First-principles data

Si27C18O45H54 supercell representing low-k OSG (SiCOH) with 2 terminal methyls per 3 Si, one H2 molecule, at the bottleneck of one simulation cell, within a ring of 11 Si and 11 O, centered 1.8 Å from the nearest atom of the unperturbed glass, shortest contact H···O 2.29 Å by r²SCAN+rVV10 (remark: the glass is a bond-switching model; the top is approximate, as no saddle converged) -> hop distance over the barrier 4.3 Å, largest net atomic displacement in the glass network on barrier crossing 1.8 Å, ETS − E(shallower site) for that single hop at coarser settings 0.12 eV, single-hop migration barrier from the deeper site (coarser settings) 0.19 eV
hydrogenated amorphous silicon carbonitride (SiCN:H) with 39% H (modelled as Si36N22C28H54), one triplet O2 molecule, at one cell's bottleneck, centred 1.9 Å from the nearest atom of the undisturbed glass, closest contact O to H 2.30 Å by r²SCAN+rVV10 (remark: the glass is a bond-switching model; the search can miss sites where the gas takes an electron or reacts) -> hop distance over the barrier 6.1 Å, largest net atomic displacement in the glass network on barrier crossing 0.1 Å, ETS − E(shallower site) for that single hop at coarser settings 0.24 eV, single-hop migration barrier from the deeper site (coarser settings) 0.28 eV
amorphous SiO2 of low density, one HF molecule, at one cell's bottleneck, centred 2.9 Å from the nearest atom of the undisturbed glass, closest contact H to O 2.25 Å by r²SCAN+rVV10 (remark: the glass is a bond-switching model; a lower path may be missing) -> hop distance over the barrier 1.1 Å, largest net atomic displacement in the glass network on barrier crossing 0.2 Å, ETS − E(shallower site) for that single hop at coarser settings 0.09 eV, single-hop migration barrier from the deeper site (coarser settings) 0.09 eV
amorphous SiBCN with 8 at.% H (Si28B24N54C8H10 model), one NH3 molecule, at one cell's bottleneck, in a ring of 6 Si, 3 B, 2 C and 7 N atoms, centred 1.44 Å from the nearest atom of the undisturbed glass, closest contact N to H 1.99 Å by r²SCAN+rVV10 (remark: the glass is a bond-switching model; for the intact gas, which may also react with the glass) -> hop distance over the barrier 4.1 Å, largest net atomic displacement in the glass network on barrier crossing 0.8 Å, ETS − E(shallower site) for that single hop at coarser settings 1.11 eV, single-hop migration barrier from the deeper site (coarser settings) 1.91 eV
non-crystalline HfSiO4, one H2 molecule, passing through a ring of 3 Hf, 4 Si and 7 O at one periodic cell's bottleneck, centred 1.95 Å from the nearest atom of the undisturbed structure, closest contact 2.09 Å between H of the gas and O of the glass by r²SCAN+rVV10 (remark: a learned potential made the glass) -> hop distance over the barrier 4.9 Å, largest net atomic displacement in the glass network on barrier crossing 0.1 Å, ETS − E(shallower site) for that single hop at coarser settings 0.80 eV, single-hop migration barrier from the deeper site (coarser settings) 1.02 eV